DFT results

- La8Bi3Te4Se (space group R-3m, rhombohedral): OFR2 mean density of states in a window of roughly ±0.4 eV centred on EF 0.580 states/eV per atom
- Ca3YPt4 (space group I4/mmm, tetragonal), neutral vacancy on the calcium sublattice (V_{Ca}) (8-fold site), 32-atom host supercell: DFT-PBEsol mean density of states in a window of roughly ±0.4 eV centred on EF 0.309 states/eV per atom
- Hf2WSi3C6 (space group P3m1, trigonal), neutral carbon antisite on the silicon site (C_{Si}) (site 1 of 3), 36-atom host supercell: DFT-PBEsol mean density of states in a window of roughly ±0.4 eV centred on EF 0.210 states/eV per atom
- CaTaAs2 (space group R-3m, rhombohedral), lanthanum substitutional on calcium (La_{Ca}), 1 in every 7 substituted: DFT (r2SCAN) mean density of states in a window of roughly ±0.4 eV centred on EF 0.432 states/eV per atom
- Ti2Nb4CN5 (space group P1, triclinic): BEEF-vdW mean density of states in a window of roughly ±0.4 eV centred on EF 0.446 states/eV per atom
- AuAg5Zn6 (space group Cmmm, orthorhombic): DFT (r2SCAN) mean density of states in a window of roughly ±0.4 eV centred on EF 0.232 states/eV per atom
- IrAl3 (space group P63/mmc, hexagonal), mercury substitutional on aluminum (Hg_{Al}) (3-fold site), dopant: Hg, 1.85%: hybrid DFT (HSE06) mean density of states in a window of roughly ±0.4 eV centred on EF 0.156 states/eV per atom
- Ti8Al7Ge (space group Immm, orthorhombic), close dopant pair: hybrid DFT (HSE06) mean density of states in a window of roughly ±0.4 eV centred on EF 0.533 states/eV per atom
- MgTi2Pt2CuZn2 (space group P-4m2), neutral Pt vacancy (8-fold site), 32-atom cell: BEEF-vdW mean density of states in a window of roughly ±0.4 eV centred on EF 0.619 states/eV per atom
- Mg3Rh3Bi (space group R-3m, rhombohedral), gold substitutional on bismuth (Au_{Bi}), 1 in every 4 substituted: DFT (r2SCAN) mean density of states in a window of roughly ±0.4 eV centred on EF 0.253 states/eV per atom
- TiTaCo3Cu (space group R3m): BEEF-vdW mean density of states in a window of roughly ±0.4 eV centred on EF 1.363 states/eV per atom
- Zr2Si (space group P31m), Sn substituting for Si (site 1 of 2), 1 in 9: DFT (LDA) mean density of states in a window of roughly ±0.4 eV centred on EF 0.829 states/eV per atom
- BaCaGa2Si2 (space group P63/mmc, hexagonal), neutral vacancy on the barium sublattice (V_{Ba}), 36-atom host supercell: DFT-PBEsol mean density of states in a window of roughly ±0.4 eV centred on EF 0.324 states/eV per atom
- Ca4GaSb (space group P4/mmm, tetragonal), neutral gallium antisite on the antimony site (Ga_{Sb}), 24-atom host supercell: hybrid DFT (HSE06) mean density of states in a window of roughly ±0.4 eV centred on EF 0.516 states/eV per atom
- Sc4Ru8Ga2AlIn (space group I4/mmm, tetragonal): DFT-PBEsol mean density of states in a window of roughly ±0.4 eV centred on EF 1.029 states/eV per atom, enthalpy of mixing ΔH_mix from the P4/mmm end members Sc2Ru4GaAl and Sc2Ru4GaIn -0.908 meV atom⁻¹
- CdI2-type palladium ditelluride: DFT (LDA) mean density of states in a window of roughly ±0.4 eV centred on EF 0.497 states/eV per atom
- Sr2Ag5Al3 (space group C222, orthorhombic), cadmium substitutional on silver (Cd_{Ag}) (site 4 of 4), 1 in every 15 substituted: HSE03 mean density of states in a window of roughly ±0.4 eV centred on EF 0.305 states/eV per atom
- BaPt2Sb2 (space group C2/m), neutral Sb vacancy (4-fold site), 40-atom cell: hybrid DFT (HSE06) mean density of states in a window of roughly ±0.4 eV centred on EF 0.388 states/eV per atom
- CrAg7 (space group Fm-3m, cubic), neutral vacancy on the silver sublattice (V_{Ag}) (next to 10 Ag and 2 Cr), 32-atom host supercell: DFT-PBEsol mean density of states in a window of roughly ±0.4 eV centred on EF 0.314 states/eV per atom, spin polarization around the Fermi energy -6.45 %, total magnetization of the cell 17.67 Bohr magnetons, highest spin magnetic moment among all atomic sites 3.955 Bohr magnetons
- Zr4C2SiSn (space group P-6m2), neutral Si-on-C antisite, 32-atom cell: r2SCAN+rVV10 mean density of states in a window of roughly ±0.4 eV centred on EF 0.358 states/eV per atom
- TaPd9Ga2 (space group P4/mmm): DFT (r2SCAN) mean density of states in a window of roughly ±0.4 eV centred on EF 0.428 states/eV per atom
- SrRhSn (space group P4/nmm), neutral Rh vacancy, 24-atom cell: DFT (r2SCAN) mean density of states in a window of roughly ±0.4 eV centred on EF 0.677 states/eV per atom
- MgLa2Ga2 (space group P4/mbm): DFT (r2SCAN) mean density of states in a window of roughly ±0.4 eV centred on EF 1.001 states/eV per atom
- NbCoAl (space group I4mm, tetragonal), manganese substitutional on niobium (Mn_{Nb}), 1 in every 9 substituted: hybrid DFT (HSE06) mean density of states in a window of roughly ±0.4 eV centred on EF 0.348 states/eV per atom, spin polarization around the Fermi energy -4.26 %, total magnetization of the cell 18.78 Bohr magnetons, highest spin magnetic moment among all atomic sites 4.056 Bohr magnetons